Calculations on NiBeSi in Pnma with r2SCAN yield a second-highest principal plasma energy divided by the highest of 0.90, a solar absorptance of a flat surface of 44 %, a visible light transmission (VLT) at 10 nm film thickness of 18 %, a LSPR quality factor −ε′/ε″ (λ = 532 nm) of 0.00, a reflectivity R(λ = 532 nm) of 55 % and a ΔR between polarizations at 532 nm of 14 points.

Calculations on TaW2B3 in Cmcm with r²SCAN+D4 yield an elastic shear modulus of 217 GPa and a Young's modulus E of 538 GPa.

With Boltzmann equation in PET-MAD, on a structure that the potential relaxed and DFT didn't, we obtain for orthorhombic BeSi2O5 in Ccc2, no. 37 (temperature: 300) a wave-like tunneling fraction of κL at 300 K from the Boltzmann transport equation with a machine learning potential of 7.41 %, a relative weight of the four-phonon channel in the scattering of phonons that carry heat, from MLIP-based Boltzmann transport at 300 K of 15.5 %, a phonon MFP at 50% of cumulative κL at 300 K from the Boltzmann transport equation with an MLIP of 25.7 nm, a κph(300 K) along a from Boltzmann transport with a machine-learned force field of 7.89 W/m·K, a κph,b (300 K, MLIP + BTE) of 7.05 W/m·K and a lattice thermal conductivity along the c axis at 300 K (BTE, MLIP) of 9.42 W/m·K.

With HSE06, we obtain for ZnMnS2 in I-42d a calculated bandgap energy of 3.59 eV.

Calculations on the (11-21) facet of hexagonal Rh3GaBi2 in P-62m, no. 189 with r2SCAN yield a surface energy γ of 0.75 J/m².

Calculations on rhombohedral SrAl2O(BO3)2 in R-3c, no. 167 with r2SCAN yield a net magnetization of 0.00 Bohr magnetons per atom.

Calculations on monoclinic BaSn5S6 in P21, no. 4 with HSE06 yield a calculated min. direct gap of 1.79 eV.

With isotropic Eliashberg theory in r²SCAN, we obtain for orthorhombic Rh2B in Pbcn, no. 60 (spin-orbit: if heavy) an isotropic Migdal–Eliashberg critical temperature of 0.4 K.

With HSE06, we obtain for Ca2Si5N8 in Cc a calculated min. direct gap of 4.89 eV.

Calculations on monoclinic thallium antimony telluride in P21/c, no. 14 with r²SCAN+rVV10 yield a net magnetization of 0.00 Bohr magnetons per atom.

With r2SCAN, we obtain for tetragonal LiVN2 in I-42d, no. 122 an elastic shear modulus of 54 GPa and a Young's modulus E of 135 GPa.

Calculations on β-tungsten monoboride in Cmcm, no. 63 with r2SCAN yield an E_f of -0.36 eV/atom. When WB (α, tetragonal Bg α-MoB-type, I41/amd) is measured, the formation enthalpy is -63 kJ/mol (298 K).

Calculations on the (103) facet of orthorhombic RuIr2ZnGa2Ge2 in Pnna, no. 52 with r2SCAN yield an electron work function of 4.53 eV.

With Boltzmann equation in r²SCAN, we obtain for trigonal ZnHfN2 in P3m1, no. 156 (temperature: 300) a Tr(κL)/3 (r2SCAN, T = 300 K) of 8.6 W/m·K, a lattice thermal conductivity along the least conductive direction at 300 K (BTE, r2SCAN) of 7.71 W/m·K, a ratio of largest to smallest principal lattice thermal conductivity at 300 K from the phonon Boltzmann equation at the r²SCAN level of 1.18, a mean relative phonon linewidth at 300 K (BTE, r2SCAN) of 3.32 % and a ratio of coherence conductivity κc to total lattice thermal conductivity κL at 300 K (BTE with the r2SCAN functional) of 2.42 %.

With r²SCAN+D4, we obtain for rhombohedral Ga3SiTe2 in R3m, no. 160 an average volume per atom of 27.1 Å^3/atom.

Calculations on monoclinic Bi2MnO4 in P21/c, no. 14 with r²SCAN+U, from the elastic constants yield a longitudinal elastic wave velocity of the polycrystalline aggregate of 2.81 km s⁻¹, a polycrystalline transverse sound velocity of 1.55 km s⁻¹ and a Debye characteristic temperature from elastic data of 195 K.